Calculated properties

crystal & space group & functional & conduction-band effective mass [mₑ] \\
\hline
Ta3SeIBr6 & #156 & r2SCAN+rVV10 & 2.90 \\
LaAuO2 & P63/mmc & DFT (r2SCAN) & 0.51 \\
Cs3U2O10P & #15 & DFT (r2SCAN) & 46.00 \\
Cs5AuO2(CO3) & Pmm2 & r2SCAN+rVV10 & 1.30 \\
Ba2DySbO6 & Fm-3m & DFT (r2SCAN) & 0.41 \\
NpCu2Ag2S4 & #12 & DFT (r2SCAN) & 3.80 \\
YCaRbCl6 & #163 & r2SCAN+rVV10 & 7.20 \\
TiNa2Te3O12 & #12 & DFT (r2SCAN) & 0.55 \\
Tl2CrPu3O12 & C2/m & DFT (r2SCAN) & 2.90 \\
PbRb2I2Br2 & #139 & r2SCAN+rVV10 & 0.32 \\
HgAgTeI & #160 & r2SCAN+rVV10 & 0.05 \\
Ba3P4 & Fdd2 & r2SCAN+rVV10 & 0.81 \\